Simulation summary

InGaZnO4 in a low-density amorphous state at 5.53 g/cm³, O atom (neighbours Ga at 1.83 Å (which has 4 O), Zn at 2.05 Å (5 O), Zn at 2.20 Å (5 O), In at 2.27 Å (6 O); 3.55 Å from the defect) at an O vacancy (charge +2; the missing O was bonded to 1 In, 2 Ga and 1 Zn; nearest metals In at 2.4 Å, Ga at 2.5 Å, Zn at 2.5 Å, Ga at 2.7 Å and Ga at 3.3 Å), broadening = 1 eV, energy calibrated to expt. ZnO peak
functional: LAK with a full core hole on r2SCAN geometries
remark: such values missed their lab check; a learned potential made the glass
location of the 5th of 5 maxima in the O K-edge absorption cross-section: 543.3 eV